Simulation summary

According to HSE, V_O containing one H in amorphous In_4Ga_2Zn_3O_x (mean over 3 sites with 3 In around the site, Fermi level at the conduction band minimum, against ½O2 and ½H2) (remark: a learned potential made the glass; not checked against measurements; some of its traps are shallow in r2SCAN, and may ionise in a larger cell) has a charged-state formation energy (q = -1) of 4.19 eV.
At the r²SCAN level, an O atom (bonded to 3 Ga; 2.21 Å from the defect) at an O vacancy holding one H (charge -1; as H on metal; the missing O was bonded to 1 In, 1 Ga and 2 Zn; nearest metals Ga at 1.2 Å, Ga at 1.7 Å, Ga at 2.8 Å, Zn at 3.0 Å and In at 3.3 Å) in amorphous InGaZnO4 (cooled at 3 K/ps) (remark: not checked against measurements; a learned potential made the glass; it may ionize in a larger cell; metals trap two of the electrons, and in HSE06 such forms are almost never as stable as charge +1; without the cell's charged background, about 0.2 eV higher per unit of positive charge; with the core hole its sign may differ) shows an initial-state contribution to the O 1s binding energy shift from the average over O atoms in the defect-free film of 0.11 eV and an initial-state O 1s core-level binding energy shift relative to the same atom in the defect-free structure of -0.02 eV.
At the transition-state theory on HSE06-D3(BJ)//r2SCAN+rVV10 level, the reaction O-H* + MoCl5 → O-MoCl4* + HCl at a full inhibitor layer of (dimethylamino)trimethylsilane (bound by SiMe3(NMe2) + H* → SiC3H9* + C2H7N; 3.0 per nm²), less one molecule per cell, on hydroxylated m-ZrO2(-111) with 4.5 bridging OH/nm² (1.33 nm² cell, gas at 10 Pa) (remark: not checked against measurements; from a constrained structure, not a true saddle; with estimated vibrations) shows an Arrhenius activation energy of the reaction from the adsorbed state at 400 °C of 0.40 eV, a log10(k/s⁻¹) from the adsorbed state at 400 °C of 10.6, a log10 of the reverse rate constant in s⁻¹ at 400 °C of 9.4 and a log10 γ (γ = reaction probability per collision) at 400 °C of 0.0.
According to HSE06 on r2SCAN geometries, a Ga atom (bonded to 4 O; to 5 O without the defect; 2.50 Å from the defect) at an O vacancy holding one H (charge +1; as H on metal; the missing O was bonded to 1 In, 2 Ga and 1 Zn; nearest metals Ga at 1.8 Å, In at 2.0 Å, Ga at 2.5 Å, Zn at 2.6 Å and Ga at 3.7 Å) in amorphous In-Ga-Zn oxide (In:Ga:Zn = 1:2:1) (remark: such values missed their lab check; a learned potential made the glass) has a ⁷¹Ga NMR quadrupolar coupling parameter C_Q of -25.0 MHz.
According to HSE, Au substituting for Si (AuSi) in zinc-blende Ge0.5Si0.5 (ordered model, charge -1) (remark: rough, as its electronic state depends on the k-points; the force constants are rough) has a minimum principal value of the onsite force-constant tensor Φ_ii of the gold atom of 7.1 eV/Å², an Au self-force constant in the principal direction of intermediate stiffness of 11.5 eV/Å² and an Au self-force constant along the stiffest principal axis of 11.6 eV/Å².
At the DD-r2SCAN level, a Ru interstitial (Ru_{i}) in monoclinic hafnium dioxide (space group P2_1/c, monoclinic) (net spin 1 μB at charge +1 and 0 μB at charge 0) shows an offset ΔQ of the potential energy curve minima for charge states +1 and 0 of 2.70 amu^½ Å and a largest atomic displacement between the +1 and 0 charge states of 0.14 Å.
According to r2SCAN+rVV10, a short-circuited Ru(0001)/Hf0.5Zr0.5O2(111)/Ru(0001) capacitor with a polar Pca2_1 film (4 cation planes thick, ordered alloy, hcp Ru strained to fit the film, abrupt single-domain model, polarization counted from cubic fluorite) (remark: not checked against measurements) has a bulk ⟨Δz⟩ (mean out-of-plane polar cation–anion offset) of 0.17 Å.
At the HSE level, interstitial Cu in diamond cubic Si (space group Fd-3m) (in its lowest form at each charge) shows a relaxation volume (charge state +1, electron reservoir at the VBM) of 6.3 Å3, a relaxation volume for q = +1, E_F at the CBM of 3.4 Å3, a strain derivative of the defect formation energy, dE_f/dε, for biaxial tension in the (001) plane, q = +1, E_F at the VBM of -48 meV/% and a strain sensitivity of the charged-state formation energy at the VBM, q = +1, uniaxial tensile stress along [110], signed per unit tensile strain of -23 meV/%.
According to r²SCAN, interstitial F at the coincidence interface of Si-terminated CoSi2(111) with N-terminated wurtzite AlN(000-1) (most stable site, one solute atom per 1.10 nm², matched at 9:13 surface cells, rotated by 13.9°, AlN strained by 0.7% and 0.7%) (remark: an idealized interface, with no sites tried inside the AlN) has a nearest Si neighbor distance of the F solute of 1.70 Å, a nearest Al neighbor distance of the F solute of 2.13 Å, a nearest Co neighbor distance of the F solute of 2.15 Å, a Bader charge of the fluorine solute of -0.94 e and a Voronoi cell volume of the F solute of 12.4 Å3.
According to transition-state theory on rev-vdW-DF2//r2SCAN+rVV10, the reaction O-H* + HfCl4 → O-HfCl3* + HCl at a full inhibitor layer of aniline (bound by aniline + OH* → C6H6N* + H2O; 2.7 per nm²) on amorphous TiO2 with 4.1 OH per nm² (1.46 nm² cell, gas at 10 Pa) (remark: not checked against measurements; from a constrained structure, not a true saddle; one patch of a glass that a learned potential made; with estimated vibrations) has a log10 γ (γ = reaction probability per collision) at 250 °C of 0.0.
At the r²SCAN level, Pt substituting for Ga (PtGa) in gallium(III) nitride (GaN) (net spin 2 μB at charge -1 and 1 μB at charge -2) (remark: one charge would lose its carrier to a band; this method missed its lab check) shows an E(-1/-2) - E_VBM of 2.54 eV and an E_CBM - E(-1/-2) of -0.17 eV.
According to r2SCAN+rVV10, wurtzite-structure Al0.75Sc0.25N containing 4.17 at.% calcium and 4.17 at.% zirconium relative to total cations (stress-free, one quasi-random Al32Sc12Zr2Ca2N48 cell) has an ECN(Al) of 4.0, a mean bond length at Al sites of 1.907 Å, an ECN(Zr) of 4.1, a mean bond length at Zr sites of 2.064 Å, an ECN(Sc) of 4.0 and a mean bond length at Sc sites of 2.083 Å.
According to RPBE at r2SCAN's lattice, the F-As pair (FO–AsSi) in alpha-quartz silicon dioxide (space group P3_221, trigonal) (charge 0, C1 symmetry, local vibrational mode: the only one, mainly a stretch of Si-F, in a phonon gap) (remark: its lab check passed, but had no case like this) has a harmonic frequency of 915 cm-1.
According to DD-PBE0 on r2SCAN+rVV10 geometries, an anatase cell of 16 TiO2 units with yttrium replacing 1 of the titanium atoms and 1 H in the interstices (lowest arrangement found, stress-free, space group Pm) (remark: not checked against measurements) has a calculated band gap of 3.62 eV.
According to B2GP-PLYP-D3(BJ)//ωB97X-D3(BJ), the gas-phase dissociative electron attachment e⁻ + Ge(OH)(dmamp) → Ge(OH)⁻ + dmamp (dmamp: 1-dimethylamino-2-methyl-2-propoxo) (remark: not checked against measurements) has a reaction threshold energy from thermochemistry at 0 K of 4.17 eV.
According to PBE0-D3(BJ), the gas-phase reaction Zn(EtCp)2 → Zn(EtCp) + EtCp (remark: not checked against measurements) has a BDE_298 of 237.9 kJ/mol and an entropy change of the reaction at 298 K and 1 bar of 199 J/(mol K).